* α-cristobalite SiO2(101) with 4.9 single silanols per nm², band of the O-H stretch of OH bonded to Si (the lower in wavenumber of 2 such; one mode per cell) at the reacting site after the step O-SiMe3* + Si2Cl6 → O-Si(SiCl3)Cl2* + SiMe3Cl (earlier: SiMe3(NMe2) binds at O-H and loses NMe2 as HNMe2; SiCl3 = trichlorosilyl), 1.6 nm² cell: DFT-PBEsol (remark: the product may have lower forms) average bond length for the stretching mode 0.974 Å
* As_Ga near the Al2O3/As-terminated GaAs(001) interface, 2.5 Å into GaAs from interface 2, lower As-terminated (001) GaAs against Al2O3, site bonded to 4 As: TASK (remark: one site in one model; the same calculation in HSE06 missed its lab check) spacing of the (q/q−1) and (q+1/q) charge transition levels, U_eff = ε(q/q−1) − ε(q+1/q), at q = +1 -0.15 eV
* bare (001) surface of C54-TiSi2, Cl atom (in Cl3W; bonded to W) of reacted WCl6 (split into Cl3W (on Si and Ti) and 3 × Cl (on Ti)), 0.64 nm⁻² coverage: PBEsol ΔSCF on r2SCAN+rVV10 geometries (remark: its lab check passed, but had no case like this; the thin slab distorts; the surface is metastable, as it has a lower form; other products may be lower; a charge-transfer final state, so the main line may lie higher) Cl 2p3/2 binding energy (referenced to the Fermi level, calibrated to one measured line) 197.88 eV
* CdS:In (wurtzite, P63mc) with In_Cd on 6.25% of the Cd sublattice, 1.2×10²¹ cm⁻³, regular array of uncharged dopant atoms, r2SCAN+rVV10-optimized cell of the undoped host, spin-orbit effects omitted: LAK on r2SCAN geometries (remark: the same calculation in HSE06 missed its lab check) computed energy gap change of the dopant-free host with an equal number of excess electrons in a homogeneous neutralizing background -0.003 eV, optical band gap widening (undoped host, same electron concentration, jellium background) 1.518 eV, optical effective mass of the undoped host with the same number of electrons added in a jellium background 0.509 m_0, unscreened Drude plasma energy with the dopants replaced by jellium at the same free-electron density 1.84 eV
* amorphous ternary oxide containing gallium and zinc in a mole ratio of 1 to 5, Zn atom (bonded to 4 O; 3.82 Å from the defect) at interstitial H (charge +1; as a hydroxyl; nearest metals Zn at 2.5 Å, Zn at 2.6 Å, Zn at 2.6 Å, Zn at 2.7 Å and Zn at 2.7 Å): HSE06 on r2SCAN geometries (remark: such values missed their lab check; a learned potential made the glass; includes a lasting rearrangement of the glass) electric quadrupole interaction constant C_Q(⁶⁷Zn) 24.2 MHz
* amorphous phase of GeSe2, one HF molecule: r2SCAN+rVV10 (remark: not checked against measurements; a learned potential made the glass; in some cells a lower path may be missing, or what the saddle joins is unconfirmed, or the top is approximate, as no saddle converged) overall permeation barrier along the optimal minimum-energy path (MEP) through the glass, referenced to the isolated gas species (5-cell median) -0.02 eV, ZPVE-corrected permeation energy barrier (top of the easiest percolation path through the glass, free gas taken as zero, median over 5 cells) 0.02 eV, overall diffusion barrier along the optimal minimum-energy path (MEP) through the glass, referenced to the lowest-energy site (5-cell median) 0.44 eV, ZPE-corrected diffusion barrier (highest point on the lowest-barrier path through the glass, relative to the most stable site, median of 5 cells) 0.44 eV
* gaseous GeF4(PH3), name: tetrafluoro(phosphine)germanium: binary-encounter-Bethe (BEB) theory on G0W0 levels//ωB97X-D3(BJ) (remark: not checked against measurements) total electron ionization cross section at 100 eV 11.4 Å², total electron ionization cross section at 200 eV 9.94 Å², total electron ionization cross section at 500 eV 6.31 Å², total electron ionization cross section at 1000 eV 3.95 Å²
* corundum (Al2O3), fluorine-hafnium pair (FO–HfAl), charge -1, spin 1/2, about C1 symmetry, nucleus: O with 4 Al at 1.87 to 2.01 Å, 3.32 Å from the atom with the most spin: PBEsol on HSE06 geometries ¹⁷O A_iso -45.7 MHz, electron–nuclear dipolar coupling constant T for ¹⁷O (A∥ = A_iso + 2T) -6.03 MHz, quadrupolar coupling constant χ of oxygen-17 2.32 MHz, Voronoi spin population of the atom 0.062 electrons